First-principles data

InVC2 in R3m
functional: DFT (LDA)
calculated smallest direct gap: 1.170 eV

zinc-blende gallium nitride in F-43m, (110) surface plane, thickness t = 15.9 Å
functional: HSE06@PBE
calculated smallest direct gap: 2.815 eV
experimental value: bulk GaN (zincblende, F-43m): band gap = 3.24 eV (300 K, direct)

antimony trisulfide in R-3m, 2D form, 1L
functional: optB88-vdW
calculated smallest direct gap: 1.081 eV
experimental value: bulk Sb2S3 (Pnma): smallest direct gap = 1.72 eV (single crystal, direct, optical absorption)

ordered InSe0.75S0.25 in Cm, 2D form, 2-layer slab
functional: PBEsol+D3(BJ)
calculated smallest direct gap: 1.144 eV

TiPBr in P3m1, 2D form, 5-layer slab
functional: DFT (LDA)
remark: doubtful: the gap is so narrow that the bands may be crossed or inverted
calculated smallest direct gap: 0.062 eV

In2GaAs3 in I-4m2, (100) surface plane, thickness t = 4.2 Å
functional: rev-vdW-DF2
calculated smallest direct gap: 1.115 eV

γ-indium sulfide
functional: vdW-DF-cx
calculated smallest direct gap: 1.032 eV
experimental value: In2S3 (β, I41/amd): smallest direct gap = 2.0 eV (300 K, optical)

Ga6TeSe3S2 in Cm, 2D form, 2-layer slab
functional: HSE06@PBE
calculated smallest direct gap: 2.238 eV